With HSE06@PBE, we obtain for rhombohedral BaHfO6SrZr [R-3m, no. 166] (+2% uniaxial deformation along [1-100]) a computed smallest direct gap of 5.160 eV.